First-principles data

formula	case	theory	result
(110) surface of aluminum, initially bare, with 1.1 oxygen atoms added per square nanometer	recoil ejection of Al from the surface, Al kicked along the outward surface normal with 5.551 eV, bonded by 6 Al-Al and 1 Al-O bonds, 0.43 Å beneath the topmost atom, 0.90 nm² supercell, T = 0 K, single trajectory	r²SCAN molecular dynamics	local magnetic moment in the atomic spheres of the Al at 8.53 fs 0.00 μB; local magnetic moment in the atomic spheres of the Al at 17.57 fs 0.00 μB; local magnetic moment in the atomic spheres of the Al at 25.48 fs 0.00 μB; local magnetic moment in the atomic spheres of the Al at 35.68 fs 0.00 μB; local magnetic moment in the atomic spheres of the Al at 47.13 fs 0.00 μB; local magnetic moment in the atomic spheres of the Al at 58.12 fs 0.00 μB
AlN(10-10) terminated by one F per surface Al atom and one H per surface N atom	recoil ejection of Al from the surface, outward normal impulse on the aluminum atom, bound to the surface via 4 nitrogen neighbors and recessed 2.45 Å from the highest atom, recoil energy 23.61 eV, one trajectory in a 0.93 nm² cell at 0 K	r²SCAN molecular dynamics	local magnetic moment in the atomic spheres of the Al at 35.61 fs 0.11 μB; local magnetic moment in the atomic spheres of the Al at 43.07 fs 0.00 μB; local magnetic moment in the atomic spheres of the Al at 50.5 fs 0.00 μB; local magnetic moment in the atomic spheres of the Al at 59.88 fs 0.00 μB; local magnetic moment in the atomic spheres of the Al at 68.67 fs 0.00 μB; local magnetic moment in the atomic spheres of the Al at 79.17 fs 0.04 μB